At the strained cells' levels (r2SCAN, without spin-orbit coupling) level, Ga4In2O9 in #165 shows an electrons' deformation potential of 8.3 eV.

At the DFT-r2SCAN level, the Ru2CaO6 (10-12) surface in #162 shows a surface energy of 0.95 J/m2.

Experiment gives SnZnCu2Se4 (I-4) a thermal conductivity of 3.2 W/(m K). According to Boltzmann equation in r2SCAN, kesterite-type SnZnCu2Se4 (remark: without scattering by electrons) has a ratio of the best direction's lattice thermal conductivity to the worst's at 300 K by the Boltzmann equation in r2SCAN of 1.06, a lattice thermal conductivity in its worst direction at 300 K by the Boltzmann equation in r2SCAN of 7.03 W/(m K) and a mean lattice thermal conductivity at 300 K by the Boltzmann equation in r2SCAN of 7.17 W/(m K).

At the DFT-r2SCAN level, wurtz-stannite MnCu2SiS4 shows a volume of 18.4 Å³/atom.